When V(Mo)^{×} in NbMoCN (space group P-6m2, hexagonal) (32-atom cell, from the pure elements) is calculated with r2SCAN+SOC (remark: doubtful: it includes the strain energy of another functional's geometry), the formation energy is 3.85 eV.
We ran GGA-PBEsol on In(Ag)^{×} in Zr5AgIn3 (space group P63/mcm, hexagonal) (36-atom cell, from the pure elements) and found that its formation energy is -0.72 eV.